First-principles data

When monoclinic C2H12F6N6Ti (space group C2/m, No. 12) (under biaxial strain of +2.4% in the (001) plane, other dimensions fixed) is calculated with G0W0+BSE, the RI at 589 nm (incl. excitons) is 1.459.
We ran HSE06+BSE on MgAl2O4 (space group Cmcm) and found that its RI at 589 nm (incl. excitons) is 1.799. Experimentally, MgAl2O4 (spinel, Fd-3m) has a refractive index of 1.718 (isotropic).
When tetragonal RbCdCl2Br (space group P4/mmm, No. 123) (+1% strain applied along the [001] axis) is calculated with HSE06+BSE, the RI at 589 nm (incl. excitons) is 2.026.
When w-aluminum nitride is calculated with HSE06+BSE, the RI at 589 nm (incl. excitons) is 2.210. In the lab, it shows a refractive index of 2.2 (wurtzite, 300 K).
When thortveitite-type indium germanate (space group C2/m, No. 12) is calculated with HSE06+BSE, the RI at 589 nm (incl. excitons) is 1.963.
We ran HSE06+BSE on CaAt2 (space group P-3m1) (+1% biaxial strain in the (0001) plane) and found that its RI at 589 nm (incl. excitons) is 2.355.
We ran HSE06+BSE on trigonal SrPbH2O2ClBr (space group P3m1, No. 156) and found that its RI at 589 nm (incl. excitons) is 2.129.
When hexagonal LuHI2 (space group P63/mmc, No. 194) is calculated with HSE06+BSE, the RI at 589 nm (incl. excitons) is 2.646.
When monoclinic NaHSe (sodium hydrogen selenide) (space group P21/m, No. 11) (sheared by +2.25% between the [001] and [010] axes) is calculated with HSE06+BSE, the RI at 589 nm (incl. excitons) is 2.292.
When monoclinic YInAl2N4 (space group C2/m, No. 12) is calculated with HSE06+BSE, the RI at 589 nm (incl. excitons) is 2.779.
We ran HSE06+BSE on monoclinic YCO (space group C2/m, No. 12) and found that its RI at 589 nm (incl. excitons) is 2.272.
We ran HSE06+BSE on B8 magnesium telluride and found that its RI at 589 nm (incl. excitons) is 3.386.